Computed values

Ag(111) (clean surface), ordered monolayer of the carboxylic acid C7HF5O2 (R-COOH → RCOO* + ½ H2, R = pentafluorophenyl)
functional: r²SCAN+rVV10 on rev-vdW-DF2 geometries
remark: this kind of calculation missed its lab check
most favourable monolayer density in terms of energy per molecule (of 2.78, 3.47 and 3.97): 3.97 molecules/nm²

amorphous In-Ga-Zn-O (In:Ga:Zn = 1:4:1), O atom (of a hydroxyl; neighbours Ga at 2.03 Å (which has 5 O), In at 2.22 Å (6 O), In at 2.23 Å (5 O); H at 0.963 Å; 0.96 Å from the defect) at interstitial H (charge +1; as a hydroxyl; nearest metals Zn at 2.4 Å, Ga at 2.5 Å, Ga at 2.5 Å, In at 2.7 Å and In at 2.8 Å)
functional: r²SCAN ΔSCF
remark: a learned potential made the glass; without the cell's charged background, about 0.2 eV higher per unit of positive charge
ΔBE(O 1s) relative to the O mean in the defect-free film: 1.66 eV

interstitial Si in amorphous Pd80Si20, relaxed from the largest voids, site-averaged
functional: PBEsol on r²SCAN geometries
remark: not checked against measurements; a learned potential made the glass
heat of solution relative to bulk Si: -1.31 eV

WSi2 [I4/mmm], vacancy-mediated migration of Be, occupying the Si lattice site, associated with a missing Si atom
functional: optB86b-vdW on r²SCAN geometries
remark: not checked against measurements; may not be converged with the cell's size
solute–vacancy binding energy (positive = attractive): -0.36 eV

SiHSi adsorbed on Rh(100)
functional: rev-vdW-DF2
remark: an adsorbate has partly split
net QTAIM charge on the adsorbate: 1.51 e
adsorbate-induced work function change, one adsorbate per 1.16 nm²: -0.11 eV
maximum harmonic vibrational wavenumber of the adsorbate: 2089 1/cm

(100) surface of HfF4 with one extra HfF4 unit, reaction Hf(HCOO)2* + F* + HCOOH(g) → Hf(HCOO)3* + HF(g) at the added Hf atom (originally bonded to 6 F), surface unit cell of 1.52 nm²
functional: rev-vdW-DF2//r²SCAN+rVV10
remark: not checked against measurements
reaction energy of the ligand's uptake: -0.15 eV

α-Al2O3 [R-3c], substitutional C on the Al site complexed with substitutional Y on the Al site, charge +2, C1 symmetry, local vibrational mode: the 3rd highest of 3, mostly of atoms other than the defect's C
functional: PBEsol at r²SCAN's lattice
remark: its lab check passed, but had no case like this
harmonic vibrational wavenumber: 1044 1/cm

wurtzite GaN, substitutional Mn on the Ga site complexed with substitutional Si on the Ga site, charge 0, spin 5/2, about Cs symmetry, nucleus: Ga with 4 N at 1.91 to 1.97 Å, 3.19 Å from the atom with the most spin, mean of 2 alike
functional: HSE06
CQ(⁶⁹Ga): -11.2 MHz
η_EFG: 0.21
spin-up minus spin-down electron count in the atom's Voronoi cell: 0.007 electrons
PAW-sphere s spin population of the atom: 0.002 electrons
site-projected net spin of p character (PAW sphere): 0.003 electrons
d contribution to the site's PAW-sphere spin magnetisation: 0.002 electrons

alpha-As2Se3, substitutional Nb on the As site, site 4e (3 × Se, mean bond length 2.43 Å)
functional: HSE06
shortest Nb–Se separation, defect charge +2: 2.33 Å
displacement of Nb from the lattice site in charge state +2: 0.65 Å
shortest Nb–Se separation, defect charge +1: 2.43 Å
displacement of Nb from the lattice site in charge state +1: 0.65 Å
shortest Nb–Se separation, defect charge 0: 2.48 Å
displacement of Nb from the lattice site in charge state 0: 0.50 Å

clean (0001) surface of β-Si3N4, O atom (bonded to N, and to Si of the surface) of intact adsorbed N2O, coverage = 0.67/nm2
functional: r²SCAN ΔSCF on r²SCAN+rVV10 geometries
remark: not checked against measurements; the surface is metastable, as it has a lower form
initial-state contribution to the oxygen 1s chemical shift from oxygen bonded to nitrogen in N2O vapour: -0.29 eV

amorphous In-Ga-Zn-O (In:Ga:Zn = 3:1:2), Ga atom (bonded to 4 O; to 5 O without the defect; 2.00 Å from the defect) at an O vacancy (charge +2; the missing O was bonded to 1 In, 1 Ga and 1 Zn; nearest metals Zn at 1.8 Å, Ga at 2.0 Å, In at 2.6 Å, In at 3.3 Å and In at 3.4 Å)
functional: LAK on r²SCAN geometries
remark: such values missed their lab check; a learned potential made the glass; the structure isn't a minimum in HSE06
⁷¹Ga QCC (C_Q): 19.9 MHz

reaction Ni(iPr-amd)2* → Ni(CH3CH(CH3)NC(CH3)NC(CH3)CH3)(iPr-amd)* + H* on Al/Ni-terminated NiAl(110) precovered with 7.3 CH3 per nm², 1.64 nm² cell, iPr-amd: N,N'-diisopropylacetamidinate
functional: optB88-vdW//rev-vdW-DF2
remark: the same calculation in rev-vdW-DF2 missed its lab check on clean surfaces' barriers; it binds differently on the clean surface
change in apparent activation energy relative to the clean surface, both measured from the gas phase: 1.01 eV

clean C54 TiSi2(001) surface, surface Ti atom (bonded to 8 Si, and to F of the adsorbate; 0.2 Å above the adsorbate-free surface's top heavy atom; one of 2 alike) beside reacted SF4 (split into S (on Si and Ti), 3 × F (on Ti) and F (on Si and Ti)), coverage = 0.64/nm2
functional: RPBE ΔSCF on r²SCAN+rVV10 geometries
remark: its lab check passed, but had no case like this; the thin slab distorts; the surface is metastable, as it has a lower form; its calibration, in a metal, may not carry over; other products may be lower
EB(Ti 2p3/2) (EF = 0, calibrated to one experimental line): 454.46 eV

oxidation of the Si–Si bond in the silicon cluster model Si(OH)3–Si(SiH3)3 by aqueous peracetic acid, 3 more waters included explicitly, 1 mol dm⁻³ etchant, oxidation proceeds stepwise
functional: ωB97M-V/SMD//B3LYP-D4
remark: this method missed its lab check
electronic energy ΔE of the prereaction complex referenced to the free reactants: -55.7 kJ/mol
electronic energy of the first transition state (Si–O bond formation with hydrogen transfer) with respect to the isolated reactants: 3.9 kJ/mol
electronic energy of formation of the first intermediate (adduct) from the isolated reactants: -13.4 kJ/mol
Eel(TS2, H transfer) − Eel(separated reactants): -11.8 kJ/mol
Eel(INT2, adduct) − Eel(separated reactants): -26.1 kJ/mol
electronic energy of the third transition state relative to the separated reactants (Si-O forms, Si-Si breaks, O-O breaks and H transfer): 2.5 kJ/mol

Zr occupying an interfacial Si site in the coincidence-matched Si-terminated CoSi2(111)/Ta-terminated WC-type TaN(0001) heterostructure, one solute per 0.86 nm² of interface, lattice-matched at 7:12 surface cells with a 10.9° twist, mismatch strain of -2.2% and -2.2% taken up by TaN
functional: RPBE
remark: not checked against measurements; an idealized interface, with no sites tried inside the TaN
solute binding energy at the most stable site relative to a substitutional site in bulk CoSi2, negative if bound: -1.33 eV

bixbyite Y2O3, substitutional Al on the Y site complexed with substitutional Si on the Y site, charge +1, on the Y site with 6 O at 2.28 Å and the Y site with 6 O at 2.25 to 2.33 Å, atom: Al with 5 O at 1.84 to 2.07 Å, part of the defect
functional: r²SCAN ΔSCF
remark: such values missed their lab check, which had only other elements
Al 2p core-level binding energy shift relative to substitutional Al on the Y site in charge state 0: 0.16 eV
initial-state component of the Al 2p XPS chemical shift, referenced to aluminum substituting for yttrium in the 0 charge state: 0.22 eV
final-state component of the Al 2p CLS (vs. Al_Y with q = 0): -0.06 eV